Calculated properties

r²SCAN+rVV10 predicts that tetragonal (P42/nmc) Hf0.5Zr0.5O2 with Ba on 3.12% of the cation sites and compensating vacancies on 1.56% of the O sites (clamped to the polar phase's (111) plane at +1% biaxial strain, in its own lowest orientation, one quasi-random Zr16Hf15BaO63 cell) (remark: the tetragonal cell is distorted, and is tetragonal only on average) has a mean net Bader charge of Ba of 1.54 e, a mean net Bader charge of Hf of 2.73 e, a mean net Bader charge of Zr of 2.69 e and a mean net Bader charge of O of -1.36 e.
r²SCAN+rVV10 gives antipolar orthorhombic Pbca HfO₂ with a barium cation fraction of 3.12% and a compensating oxygen-vacancy concentration of 1.56% of O sites (lattice-matched to the polar phase's (001) plane under -2% biaxial strain, own minimum-energy orientation, cation disorder from a single Hf₃₁BaO₆₃ SQS) a mean net Bader charge of Ba of 1.53 e, a mean net Bader charge of Hf of 2.72 e and a mean net Bader charge of O of -1.36 e.